formula; system; method; remark; isotropic hyperfine interaction with the ²⁹Si nucleus [MHz]; ²⁹Si anisotropic HFCC A_aniso (A∥ = A_iso + 2A_aniso) [MHz]
silicon-I; N-vacancy complex (N_Si–V_Si), charge 0, spin 1/2, about Cs symmetry, nucleus: Si with 4 Si at 2.36 Å, 3.8 Å from the atom with the most spin; PBEsol on HSE06 geometries; the isotropic part lacks core polarization; -20.9; -4.36